DFT results

Calculations on LaPtAuGa2 (space group P4/nmm) with PBEsol yield a density of states within about 0.2 eV of the Fermi energy of 0.530 states/eV per atom.

Calculations on NbCrF6 (space group P4/mmm) (on the lattice of NbMoF6) with PBEsol yield a density of states within about 0.2 eV of the Fermi energy of 0.789 states/eV per atom, a spin polarization near the Fermi level of 36.21 % and a largest local magnetic moment (spin contribution) of 3.014 Bohr magnetons.

With SCAN, we obtain for Hf2CSe (space group P63/mmc) (+0.8% biaxial strain in the (0001) plane) a density of states within about 0.2 eV of the Fermi energy of 0.165 states/eV per atom, an E_strain of 2.148 meV per atom and a half-trace of the in-plane stress tensor (compression negative) of 2.763 GPa.

Calculations on CrSn2 (space group P6222) (+1.5% biaxial strain in the (0001) plane, other dimensions held) with r2SCAN yield a density of states within about 0.2 eV of the Fermi energy of 0.574 states/eV per atom, a spin polarization near the Fermi level of 0.13 % and a largest local magnetic moment (spin contribution) of 3.969 Bohr magnetons.

With r2SCAN, we obtain for V2SiGe (space group Pmc21) a density of states within about 0.2 eV of the Fermi energy of 0.270 states/eV per atom, a spin polarization near the Fermi level of 4.15 % and a largest local magnetic moment (spin contribution) of 1.024 Bohr magnetons.

Calculations on Ir3PtAg (space group R3m) (at 2.5 GPa) with r2SCAN yield a density of states within about 0.2 eV of the Fermi energy of 1.099 states/eV per atom.

With revTPSS, we obtain for HfNb2WC3 (space group R3m) (at 1.5 GPa) a density of states within about 0.2 eV of the Fermi energy of 0.408 states/eV per atom.

With r2SCAN, we obtain for In2Ga2BAs5 (space group R3m) (-4.5% biaxial strain in the (0001) plane, other dimensions held) a density of states within about 0.2 eV of the Fermi energy of 0.027 states/eV per atom, an E_strain of 52.06 meV per atom and a half-trace of the in-plane stress tensor (compression negative) of -8.747 GPa.

Calculations on In2Sn5 (space group R-3m) with MS-PBEl (remark: doubtful) yield a density of states within about 0.2 eV of the Fermi energy of 0.431 states/eV per atom.

Calculations on ε-Ti2N (space group P42/mnm) with WC yield a density of states within about 0.2 eV of the Fermi energy of 0.496 states/eV per atom.

With OFR2, we obtain for HfTaV2C4 (space group C2/m) a density of states within about 0.2 eV of the Fermi energy of 0.446 states/eV per atom.

With r2SCAN+D3(BJ), we obtain for titanium diselenide (space group P6_3mc) (-2% biaxial strain in the (0001) plane) a density of states within about 0.2 eV of the Fermi energy of 0.274 states/eV per atom, an E_strain of 9.041 meV per atom and a half-trace of the in-plane stress tensor (compression negative) of -2.933 GPa.

With HSE06+D3(BJ), we obtain for VNi2Te6 (space group C2/m) (at 3 GPa) a density of states within about 0.2 eV of the Fermi energy of 0.301 states/eV per atom, a spin polarization near the Fermi level of 40.61 % and a largest local magnetic moment (spin contribution) of 2.018 Bohr magnetons.

Calculations on LuFeGe2 (space group Cmcm) (-4.5% biaxial strain in the (001) plane) with optB88-vdW yield a density of states within about 0.2 eV of the Fermi energy of 0.833 states/eV per atom.

Calculations on InBAsSb (space group P4/mmm) with PBEsol+SOC yield a density of states within about 0.2 eV of the Fermi energy of 0.474 states/eV per atom and a ⟨vF⟩ of 9.736 10⁵ m/s.

Calculations on HfNbMoS6 (space group R3) with PBEsol (remark: not the ground state) yield a density of states within about 0.2 eV of the Fermi energy of 0.575 states/eV per atom, a spin polarization near the Fermi level of 3.12 % and a largest local magnetic moment (spin contribution) of 1.307 Bohr magnetons.

Calculations on indium(I) sulfide (space group P6_3/mmc) with HSE06 (remark: doubtful) yield a density of states within about 0.2 eV of the Fermi energy of 0.233 states/eV per atom.

Calculations on infinite-layer GdNiO2 (at 8 GPa) with r2SCAN yield a density of states within about 0.2 eV of the Fermi energy of 0.121 states/eV per atom, a spin polarization near the Fermi level of 68.50 % and a largest local magnetic moment (spin contribution) of 6.765 Bohr magnetons.

Calculations on dimanganese nitride (space group P6_3/mmc) with r2SCAN yield a density of states within about 0.2 eV of the Fermi energy of 0.822 states/eV per atom, a Hill shear modulus of 202.8 GPa, a Young's modulus (Voigt–Reuss–Hill average) of 509.1 GPa, an elastic stiffness constant C11 of 610.2 GPa, an elastic stiffness constant C12 of 169.7 GPa and an elastic stiffness constant C13 of 212.6 GPa.

Calculations on Y2CoNi4Si3 (space group P-4m2) with PBEsol yield a density of states within about 0.2 eV of the Fermi energy of 0.826 states/eV per atom, a spin polarization near the Fermi level of -21.04 % and a largest local magnetic moment (spin contribution) of 1.495 Bohr magnetons.

With LDA, we obtain for Y2AuMg (space group Fm-3m) (+1% biaxial strain in the (111) plane) a density of states within about 0.2 eV of the Fermi energy of 0.896 states/eV per atom and a ⟨vF⟩ of 3.208 10⁵ m/s.

Calculations on PdTaF6 (space group Fm-3m) with r2SCAN (remark: doubtful: the average over energy may be far from the value at the Fermi level itself, and can even change the other way) yield a density of states within about 0.2 eV of the Fermi energy of 1.105 states/eV per atom.

Calculations on NaAc2OsSe6 (space group Fm-3m) with MS1 yield a density of states within about 0.2 eV of the Fermi energy of 0.919 states/eV per atom.

Calculations on ScC2 (space group C2/m) with HSE06 yield a density of states within about 0.2 eV of the Fermi energy of 0.062 states/eV per atom.